F interstitial at the asymmetric 70° (10 -6 -4 1)/(8 -6 -2 -9) grain boundary in hcp Ru, site ranked 1 of 79 from the most stable by a learned potential, 0.99 solute atoms per nm² by DFT (PBEsol) (remark: not checked against measurements; the solute changed the boundary's structure) → segregation energy from its most stable site in bulk Ru (negative if bound) -2.81 eV